| Compound | Symmetry | Method | Result |
|---|---|---|---|
| NbP2NCl12 | C2/c | r²SCAN+rVV10 | ⟨q_Bader⟩(Nb) 2.47 e; ⟨q_Bader⟩(P) 3.21 e; ⟨q_Bader⟩(N) -2.12 e; ⟨q_Bader⟩(Cl) -0.56 e |
| Sn3AgPd4Sr2 | P-4m2, #115 | DFT-r2SCAN | formation enthalpy -0.66 eV/atom |
| C10H8O4 | C2/c, #15 | r²SCAN+rVV10 | energy offset between the first and second valence bands 0.00 eV |
| InRh5La2B2 | P4/mbm, #127 | DFT-r2SCAN | G-modulus 52.8 GPa; tensile modulus 142 GPa; Poisson coefficient 0.34; ρ 9.74 g/cc; incompressibility K 153 GPa; universal anisotropy 0.07 |
| SnInPt5 | P4/mmm, #123 | DFT-r2SCAN | 450 nm reflectance 64 %; 550 nm reflectance 63 %; 633 nm reflectance 60 %; 650 nm reflectance 60 % |
| ZrCu2TeSeS | C2/m, #12 | r²SCAN shifted to the HSE06 gap | static refractive index n(0) 3.33; ion-clamped dielectric constant 11.1; optical constant n at 589 nm 3.47; Δn (long-wavelength limit) 0.661; optical birefringence at 589 nm 0.800; threshold energy for direct absorption of 1 per micrometer 0.84 eV |
| C14H30N8O4Pt | P-1 | r²SCAN+rVV10 | O–H nearest-neighbor distance 0.98 Å; N–H nearest-neighbor distance 1.02 Å; C–H nearest-neighbor distance 1.08 Å; C–O nearest-neighbor distance 1.26 Å; C–N nearest-neighbor distance 1.32 Å; Pt–N nearest-neighbor distance 2.01 Å |
| Rh2TaScSb2 | Pmn21, #31 | DFT-r2SCAN | m*_DOS (electrons) 1.3 mₑ; conduction-band effective DOS at 300 K 3.7e+19 per cm³; energy difference between the first and second conduction bands 0.00 eV; hole effective mass mp* 0.70 mₑ; density of states effective mass of holes 1.6 mₑ; valence band effective density of states Nv at 300 K 4.9e+19 per cm³ |
| ZrInTe | I4/mmm, #139 | DFT-r2SCAN | C11 140 GPa; C12 76.2 GPa; C13 48.0 GPa; C33 146 GPa; C44 45.2 GPa; C66 79.3 GPa |
| C12H8N4S4Zn | C2/c, #15 | r²SCAN+rVV10 | occupation n_1s per H atom 0.7; centre of gravity of the occupied H 1s states with respect to the top of the valence band -6.35 eV; occupation n_3p per S atom 4.1; centre of gravity of the occupied S 3p states with respect to the top of the valence band -2.34 eV |
| CrVSe3 | P21/m | DFT-r2SCAN | occupation n_3d per Cr atom 4.8; centre of gravity of the occupied Cr 3d states with respect to the top of the valence band -2.58 eV; occupation n_3d per V atom 3.7; centre of gravity of the occupied V 3d states with respect to the top of the valence band -1.85 eV; occupation n_4p per Se atom 4.6; centre of gravity of the occupied Se 4p states with respect to the top of the valence band -3.28 eV |
| Sn3Ce | Pm-3m, #221 | DFT-r2SCAN | interband part of Im ε(ω) at a photon energy of 3 eV 14; interband part of Im ε(ω) at a photon energy of 5 eV 6.3 |